DFT results

| compound | space group | system | theory | G0W0 ionization potential [eV] | E_vac − E_CBM (G_0W_0) [eV] |
|---|---|---|---|---|---|
| WTe₃O₁₂ | R3̄ | (101̄4) slab | band alignment in G0W0 (on r2SCAN's bands) | 9.64 | 5.93 |